{"compound": "Ba3Sc2H2O5", "space_group": "I4/mmm", "method": "r²SCAN shifted to the HSE06 gap", "refractive index n (λ → ∞)": 1.97, "high-frequency dielectric constant": 3.87, "RI at 589 nm": 2.01, "Δn (long-wavelength limit)": 0.000, "birefringence at 589 nm": 0.000, "Abbe number V_d": 30}
{"compound": "Cs2PbCeSe4", "space_group": "P2/m, #10", "method": "r²SCAN+rVV10", "hole eff. mass (6° from a) [m_e]": 0.46, "b-axis hole mass m_h,b [m_e]": 1.3, "hole mass 6° off the ab-plane normal [m_e]": 2.7}
{"compound": "C14H16AlNS2", "space_group": "P-1, #2", "method": "r²SCAN+rVV10", "E_form [eV atom⁻¹]": -0.04}
{"compound": "Ba6BiTe2I3", "space_group": "C2/m, #12", "method": "r²SCAN+rVV10", "Ba–Bi nearest-neighbor distance [Å]": 3.42, "Ba–Te nearest-neighbor distance [Å]": 3.44, "Ba–I nearest-neighbor distance [Å]": 3.59}